First-principles data

When the dissociation step Mo(PF3)2(a) → Mo(PF3)(a) + PF3(a) on the Si-terminated (10-11) slab of hexagonal MoSi2 is calculated with r2SCAN+rVV10//rev-vdW-DF2 (remark: this method puts whole depositions too far uphill), the energy change of the surface reaction, each species adsorbed on its own is 0.47 eV. We ran scalar-relativistic LDA on a free pair of neutral cadmium and platinum atoms (lowest electronic state found, relative to the separated-atom limit) (remark: not checked against measurements; lacks spin-orbit coupling, which matters here) and found that its V(r = 1.8 Å) is 5.595 eV, its V(r = 2 Å) is 0.258 eV, its V(r = 2.2 Å) is -1.656 eV and its V(r = 2.4 Å) is -2.076 eV. We ran PBEsol ΔSCF on r2SCAN+rVV10 geometries on a Cl atom (bonded to Ta, and to 2 Mo of the surface; one of 2 alike) of intact adsorbed TaCl5 on half-monolayer (2×1) phase of O in triply coordinated sites on Mo(110) (coverage 0.89 × 10¹⁴ cm⁻²) (remark: not checked against measurements; at best metastable, as a reacted form is lower) and found that its core-level shift (CLS) of Cl 2p3/2, after addition of the surface's pre-adsorption work function, with respect to Cl bonded to Ta and 2.32 Å from its heavy neighbour in the free TaCl5 molecule is -1.48 eV. When an O atom (bonded to O, and to N of the surface) of intact adsorbed O2 on bare β-Si3N4(0001) (coverage 0.67 per nm²) is calculated with r2SCAN on r2SCAN+rVV10 geometries (remark: the surface is metastable, as it has a lower form; at best metastable, as a reacted form is lower; less sure, as electrons probably drifted into a level that the hole pulls down), the O Bader charge (core-hole state, incl. hole charge) is -0.12 e and the ΔN_Bader of the adsorbate (core-hole state minus ground state, overestimates charge transfer) is 0.80.